Simulation summary

3R-molybdenum disulfide (space group R3m), chromium at the molybdenum position (CrMo) / DD-RSH-CAM (remark: this method missed its lab check) / upper limit of the stable charge-state range: 0.00 e
Ti2CN (space group I41/amd), H trapped at a vacancy of Ti, H next to 1 C / r2SCAN (remark: not checked against measurements) / vacancy trapping energy of interstitial hydrogen neglecting zero-point energy (positive when trapping is favorable): 1.92 eV / E_bind(H_i–vacancy) incl. ZPE (attraction positive): 1.99 eV
titanium nitride (TiN) (space group Fm-3m), (112) surface, miscut from nitrogen-terminated (111), not reconstructed, second most favorable edge in PBEsol at the middle of the chemical potential range, most undercoordinated atom Ti with 3 neighbors, 1.3 N atoms per period short of the bulk-plus-terrace count / RPBE on rescaled PBEsol geometries (remark: not checked against measurements) / work function φ: 3.78 eV [experimental value: TiN (Fm-3m): work function 3.74 eV]
amorphous oxide with a metal composition of In:Ga:Zn = 2:1:2, Ga atom (neighbours O at 1.89, 1.90, 1.92 and 2.10 Å; H at 1.71 Å; nearest metal In at 3.11 Å; 1.71 Å from the defect) at an O vacancy holding one H (charge +1; as H on metal; the missing O was bonded to 3 In and 1 Ga; nearest metals Ga at 1.9 Å, In at 2.2 Å, In at 2.4 Å, In at 2.5 Å and Ga at 3.4 Å) / r2SCAN (remark: such values missed their lab check; a learned potential made the glass) / quadrupole interaction constant C_Q of the ⁷¹Ga nucleus: 7.0 MHz / electric field gradient asymmetry parameter: 0.76